| compound | space group | case | functional | electronic DOS in a window of about ±0.4 eV centered on the Fermi energy [states/eV per atom] |
|---|---|---|---|---|
| Ta$_2$Nb$_2$W$_7$Mo | No. 156 | neutral Nb vacancy (14-fold site), 36-atom simulation cell | r²SCAN+SOC | 0.529 |